DFT results

With PBEsol, we obtain for cubic perovskite lead metastannate a formation energy of -1.46 eV per atom.
Calculations on Sn4S7Se (R3m) with PBE yield a formation energy of -0.36 eV per atom.
Calculations on KBiHf2O6 (P4/mmm) with SevenNet-0 (machine-learned potential) yield a formation energy of -2.67 eV per atom.
With PBE+SOC, we obtain for TaMo2N3 (P6_3/mmc) a formation energy of -0.55 eV per atom.
Calculations on ZrGeSiO6 (P2) with rSCAN (remark: doubtful: it includes the strain energy of another functional's geometry) yield a formation energy of -2.68 eV per atom.
Calculations on Hf2MoCN2 (Imm2) with PET-OMat-S (machine-learned potential) yield a formation energy of -1.14 eV per atom.
With PBE, we obtain for RuNiSi4 (R-3m) a formation energy of -0.31 eV per atom.
Calculations on WRe3O12 (Pmm2) with r2SCAN (remark: doubtful: it includes the strain energy of another functional's geometry) yield a formation energy of -1.72 eV per atom.